First-principles data

Crystal  Space group  Theory  Theoretical direct band gap [eV]
monoclinic SrMn4O8  C2/m  hybrid DFT (HSE06)  3.06
triclinic C9H5N3S  P-1  r²SCAN+rVV10  2.51